{"compound": "gaseous Se(NMe2)2", "system": "name: bis(dimethylamido)selenium", "method": "PBE0-D3(BJ)//ωB97X-D3(BJ)", "remark": "not checked against measurements", "ionisation energy (vertical) [eV]": 7.77, "IP_ad [eV]": 7.08}
{"compound": "In-Ga-Zn oxide (amorphous, 10:1:1 metal atomic ratio)", "system": "O atom (bonded to 3 In; 2.88 Å from the defect) at an O vacancy holding one H (charge -1; as H on metal; the missing O was bonded to 3 In; nearest metals In at 2.1 Å, In at 2.1 Å, In at 3.1 Å, In at 3.6 Å and Ga at 3.7 Å)", "method": "r²SCAN", "remark": "not checked against measurements; a learned potential made the glass; it may ionize in a larger cell; metals trap two of the electrons, and in HSE06 such forms are almost never as stable as charge +1; includes a lasting rearrangement of the glass; without the cell's charged background, about 0.2 eV higher per unit of positive charge; with the core hole its sign may differ", "initial-state O 1s core-level binding energy shift relative to the O average in the defect-free film [eV]": -0.02, "initial-state O 1s core-level binding energy shift relative to the same atom in the defect-free structure [eV]": -0.27}
{"compound": "AlMe3 adsorbed on β-Si3N4(0001) with 6.0 Si-H and 6.0 NH per nm²", "system": "coverage 0.67 per nm², intact", "method": "r2SCAN+rVV10", "surface deformation energy [eV]": 0.24, "adsorbate deformation energy [eV]": 0.41, "interaction energy of adsorbate and substrate frozen in their adsorbed geometries [eV]": -1.64, "nonlocal correlation contribution to the adsorption energy (dispersion) [eV]": -0.34}
{"compound": "amorphous Al2O3 with 7.2 OH per nm²", "system": "Hf atom (bonded to 4 Cl, and to 3 O of the surface) of intact adsorbed HfCl4, coverage 0.90 per nm²", "method": "PBEsol ΔSCF on r2SCAN+rVV10 geometries", "remark": "its lab check passed, but had no case like this; one small patch, and a learned potential made the glass; the surface is metastable, as it has a lower form; its calibration, in a metal, may not carry over; a bond of the surface opens; less sure for a transition metal in a compound", "Hf 4f7/2 core-electron binding energy (CEBE) from the adsorbate-free substrate's vacuum level on a scale anchored to one measured line [eV]": 21.94}
{"compound": "β-phase ZrF₄(100)", "system": "reaction Zr(Me2amd)* + F* + H(Me2amd)(g) → Zr(Me2amd)2* + HF(g) (Me2amd = N,N'-dimethylacetamidinate) at a top Zr atom (originally bonded to 6 F), 1.54 nm² cell", "method": "HSE06-D3(BJ)//r2SCAN+rVV10", "remark": "not checked against measurements; a state may be metastable", "reaction energy of the ligand's uptake [eV]": 0.37}
{"compound": "amorphous InGaO_x (In/Ga = 1/5)", "system": "O atom (bonded to 3 Ga; 3.24 Å from the defect) at an O vacancy (charge +2; the missing O was bonded to 3 Ga; nearest metals Ga at 2.0 Å, Ga at 2.1 Å, Ga at 2.5 Å, In at 3.0 Å and Ga at 3.3 Å)", "method": "r²SCAN", "remark": "not checked against measurements; a learned potential made the glass; without the cell's charged background, about 0.2 eV higher per unit of positive charge; with the core hole its sign may differ", "initial-state O 1s core-level binding energy shift relative to the O average in the defect-free film [eV]": 0.54, "initial-state O 1s core-level binding energy shift relative to the same atom in the defect-free structure [eV]": -0.12}
{"compound": "gas-phase oxidative-addition pathway from RhH(CO)₃ + SiH₄ to RhH₂(SiH₃)(CO)₃", "method": "r2SCAN-D4//ωB97X-D3(BJ)", "remark": "the same calculation in ωB97M-V missed its lab check on transition metals' reaction enthalpies", "reaction enthalpy ΔH_r (298 K) [kJ/mol]": -64.4}
{"compound": "gas-phase reaction AlH2(iPr-amd) → AlH2(CH3) + CH3CH(CH3)NC(CH3)NCHCH3", "system": "iPr-amd: N,N'-diisopropylacetamidinate", "method": "ωB97M-V//PBE0-D3(BJ)", "remark": "this method missed its lab check", "heat of reaction, ΔH, at 298 K [kJ/mol]": 270.8}